First-principles data

When Mg-doped wurtzite ZnO with Mg on 4.17% of cation sites (stress-free, one quasi-random Zn46Mg2O48 cell) is calculated with r²SCAN (remark: not checked against measurements), the squared thickness-mode coupling factor k_t² is 8.2 %.
When the Va_Al-Ge_Al complex in 2H-aluminum nitride (in its lowest form at each charge) is calculated with DD-r2SCAN (remark: not checked against measurements), the lowest eigenvalue of the elastic dipole tensor in charge state -1, with the Fermi level at the VBM (positive for lattice expansion) is -4.4 eV, the intermediate principal value of the force dipole tensor (elastic dipole, positive for dilation of the crystal) in the -1 charge state, EF at the valence band top is 11.1 eV and the elastic dipole tensor, max. principal value (q = -1, EF at VBM, > 0 for expansion) is 11.3 eV.
When Pca2₁ Hf0.5Zr0.5O2 with Sc on 12.5% and Nb on 12.5% of the cation sites (stress-free, one quasi-random Hf12Zr12Sc4Nb4O64 cell) is calculated with r2SCAN+rVV10, the average AIM (Bader) charge of Sc is 2.13 e, the average AIM (Bader) charge of Hf is 2.73 e, the average AIM (Bader) charge of Zr is 2.69 e, the average AIM (Bader) charge of Nb is 2.88 e and the average AIM (Bader) charge of O is -1.33 e.
When the gas-phase dissociative ionization e⁻ + B(NMe2) → B⁺ + NMe2 + 2 e⁻ is calculated with PBE0-D3(BJ)//ωB97X-D3(BJ) (remark: not checked against measurements), the thermochemical threshold Eth(0 K) is 13.75 eV.
We ran ωB97M-V//ωB97X-D3(BJ) on the gas-phase dissociative ionization e⁻ + PH2(OtBu) → PH2 + OtBu⁺ (rearranged) + 2 e⁻ (remark: not checked against measurements) and found that its thermochemical threshold Eth(0 K) is 9.21 eV.
We ran RPBE//rev-vdW-DF2 on the reaction SiH2N(C(CH3)(NCH3))(CH3)* → SiHN(C(CH3)(NCH3))(CH3)* + H* on Ru/Si-terminated CsCl-type RuSi(110) and found that its activation energy from the adsorbed reactant is 0.49 eV.
When AlMe2Cl adsorbed on 4H-SiC(0001), with one H on each top Si atom (coverage 1.02 per nm², intact) is calculated with rev-vdW-DF2//r2SCAN+rVV10 (remark: not checked against measurements), the ΔE_ads relative to ½ [Al(CH3)2Cl]2(g) is 0.28 eV.
We ran LAK ΔSCF on r2SCAN geometries on an O atom (of a hydroxyl; neighbours Zn at 1.94 Å (which has 4 O), In at 2.15 Å (5 O), In at 2.30 Å (5 O); H at 1.016 Å; 1.02 Å from the defect) at interstitial H (charge +1; as a hydroxyl; nearest metals In at 2.5 Å, Ga at 2.5 Å, Zn at 2.5 Å, In at 2.5 Å and In at 3.0 Å) in amorphous-phase InGaZnO4 (remark: a learned potential made the glass; without the cell's charged background, about 0.2 eV higher per unit of positive charge) and found that its core-electron binding energy shift ΔCEBE of O 1s from the O mean in the defect-free film is 1.53 eV.
We ran r2SCAN with semicore states on a Ga atom (bonded to 5 O at 1.84 to 2.08 Å) (the lower in coupling of 2 such) in amorphous InGaZnO_x (In/Ga/Zn molar ratio 1/3/2) (defect-free, quenched sample 3) (remark: such values missed their lab check; a learned potential made the glass; the sign means little, as η is near 1) and found that its quadrupole interaction constant C_Q of the ⁷¹Ga nucleus is -12.6 MHz.
When an O atom (bonded to 3 In and 1 Zn; 3.23 Å from the defect) at interstitial H (charge -1; as H on metal; nearest metals In at 1.9 Å, In at 2.1 Å, In at 3.6 Å, In at 3.7 Å and In at 3.8 Å) in amorphous In-Zn mixed oxide with a molar In-to-Zn ratio of 2:1 is calculated with r²SCAN (remark: such values missed their lab check; a learned potential made the glass; usually not the lowest form at this charge), the ¹⁷O C_Q is 1.20 MHz and the quadrupole asymmetry parameter η is 0.40.
When Mn replacing Al at the Σ5 (310) symmetric tilt boundary about [001] in the θ phase CuAl2 (substituting for Al 2.2 Å from the boundary plane, one solute atom per 0.91 nm²) is calculated with r²SCAN (remark: not checked against measurements), the ΔE_seg from a substitutional site in bulk CuAl2 (negative = attractive) is -0.10 eV.
We ran r2SCAN+rVV10 on polar orthorhombic (Pca21) Hf0.5Zr0.5O2 with Mg on 3.12% of the cation sites and compensating vacancies on 1.56% of the O sites ((111) film at 0% biaxial strain, one quasi-random Zr16Hf15MgO63 cell, lowest unconstrained path found for polarization reversal in 32 formula units) and found that its transition-state cell volume normalised by the number of cation sites is 33.43 Å³ and its calculated energy gap (at the transition state) is 4.52 eV.
We ran rev-vdW-DF2//r2SCAN+rVV10 on the reaction aniline → NHPh* + H* (by N-H scission, opening one of the surface's Si-Si bonds) on Si(100)-(2×1):OH,H (one pair per dimer, OH confined to one side of the dimer row) (1.18 nm² cell) (remark: r2SCAN+rVV10 missed its lab check on barriers; the saddle covers only part of the step) and found that its activation energy from the adsorbed state is 1.27 eV and its transition-state energy referenced to the reactants at infinite separation is 0.51 eV.
We ran CCSD(T)//ωB97X-D3(BJ) on the gas-phase ion-pair formation e⁻ + PN → P⁻ + N⁺ + e⁻ (parent molecule: phosphorus mononitride) (remark: not checked against measurements) and found that its thermochemical threshold Eth(0 K) is 19.89 eV.
We ran DD-r2SCAN on the Va_Si-Va_O complex in low quartz (silicon dioxide) (net spin 1 μB at charge +1 and 0 μB at charge 0) (remark: one charge is never the lowest (negative U); such barriers missed their lab check, and real ones can be far lower) and found that its Marcus hole-capture barrier, q = 0 is 0.05 eV.
We ran PBEsol on HSE06 geometries on La on Hf's site in monoclinic HfO2 [P21/c] (charge +1, spin 1, about C1 symmetry, nucleus: La with 7 O at 2.31 to 2.42 Å, part of the defect, 2.34 Å from the atom with the most spin) (remark: a lower, rearranged state exists; the isotropic part lacks core polarization) and found that its ¹³⁹La isotropic hyperfine coupling constant is 68.5 MHz and its lanthanum-139 axial hyperfine parameter b (with A∥ = a + 2b) is -20.6 MHz.
When the reaction H2 → H* + H* on pristine (110) surface of NiAl (0.92 nm² cell, gas at 10 Pa) is calculated with transition-state theory on optB88-vdW//r2SCAN+rVV10 (remark: r2SCAN+rVV10 missed its lab check on barriers; assumes that the H is carried off), the log10 of the site-normalised net rate (s⁻¹) at 150 °C, parallel reactions not considered is -0.2, the log10 of the site-normalised net rate (s⁻¹) at 250 °C, parallel reactions not considered is 0.5, the log10 of the site-normalised net rate (s⁻¹) at 350 °C, parallel reactions not considered is 1.0 and the log10 of the site-normalised net rate (s⁻¹) at 450 °C, parallel reactions not considered is 1.3.
When cyclo[CH2CH2CH2CHCH]* → cyclo[CH2CH2CHCHCH]* + H* on Ir(211) is calculated with optB88-vdW//rev-vdW-DF2 (remark: not checked against measurements), the ΔE_rxn (species adsorbed separately) is -0.63 eV.
When N in an interstitial site at the Si-terminated 3C-SiC(111)/Si-terminated CoSi2(111) coincidence boundary (one solute atom per 1.10 nm², matched at 9:13 surface cells, rotated by 13.9°, SiC strained by 1.5% and 1.5%) is calculated with r²SCAN (remark: this method missed its lab check; an idealized interface, with no sites tried inside the SiC; includes a transfer of charge that parted faces wouldn't have), the solute-induced change in the work of separation per solute atom in the Rice-Wang model, solute on the SiC side after fracture (negative = embrittling) is -0.41 eV and the segregation-induced change in W_sep per unit area (solute staying on the SiC fracture surface) is -0.06 J/m^2.
We ran r2SCAN+rVV10 on a free-standing (001) film of 6 cation layers cut from polar orthorhombic (Pca21) Hf0.5Zr0.5O2 (polar axis c, Hf and Zr in alternate planes, 1×2 cell, with 2 × (OH⁻ added on the positive face and H⁺ added on the negative face), doped with 2 N for O and 1 O vacancy per 53 Å² cell, dopants in the middle layers) (remark: not checked against measurements; includes the doped film's leaving its phase) and found that its mean number of cations bound to N is 4, its average N–ligand distance in the first coordination shell is 2.115 Å, its mean QTAIM charge of N is -1.66 e, its smallest nitrogen–nitrogen spacing is 5.14 Å, its separation of the closest N–V_O pair is 3.94 Å and its mean change in the vectors of bonds distant from the dopant sites is 0.35 Å.
When the gas-phase reaction GeCl3 → GeCl2 + Cl is calculated with a collision-limit estimate on ωB97M(2)//PBE0-D3(BJ) (remark: not checked against measurements), the log10 of an upper bound on the high-pressure rate constant in s⁻¹ at 200 °C is -4.0, the log10 of an upper bound on the high-pressure rate constant in s⁻¹ at 300 °C is -0.4 and the log10 of an upper bound on the high-pressure rate constant in s⁻¹ at 400 °C is 2.0.
We ran vdW-DF2 on W(NtBu)2(NMe2)2 adsorbed on bare TiN(100) (coverage 0.56 per nm², intact) and found that its closest bonding distance of adsorbate N to surface Ti is 2.23 Å.
When AbC AcB-stacked antiparallel bilayer ZrSe2 (under a vertical pressure of 8 GPa, sites lettered from the bottom, anions in capitals) is calculated with LDA (remark: not checked against measurements), the VBM energy with the top-side vacuum level set to zero is -5.578 eV and the E_CBM − E_vac (top side) is -5.366 eV.
When missing oxygen atom in amorphous In-Zn oxide with an In-to-Zn atomic ratio of 5:1 (Fermi level at the conduction band minimum, against ½O2) is calculated with HISS (remark: a learned potential made the glass; not checked against measurements; some of its traps are shallow in r2SCAN, and may ionise in a larger cell), the standard deviation of the formation energy over sites, charge state 0 is 0.65 eV.